Computed values

Crystal	Symmetry	Case	Theory	Remark	Result
Heusler Co2GaMn	-	point defect Re_Ga, Re doping level: 12.5%	N12	-	density of states within about 0.4 eV of the Fermi level 0.568 states/eV per atom; net spin moment of the cell 36 μB; largest spin moment on one atom 2.892 μB
MnIr2Ni6	P-1	-	PET-OMat-S (machine-learned potential)	not the ground state	shear modulus (Hill average) 94.56 GPa; Young's modulus (Hill average) 232.6 GPa; Poisson's ratio (Hill average) 0.230; longitudinal speed of sound in a polycrystal 4.677 km/s; transverse speed of sound in a polycrystal 2.769 km/s; elastic Debye temperature 400.6 K
La6GeTe3S2	C2/m	I substituting for Te (site 2 of 2), 1 in 9	SCAN+rVV10	-	density of states within about 0.4 eV of the Fermi level 0.441 states/eV per atom
Rb4MoS4	P-43m	neutral S vacancy, 36-atom cell, from the pure elements	DFT-r2SCAN	-	formation energy 3.47 eV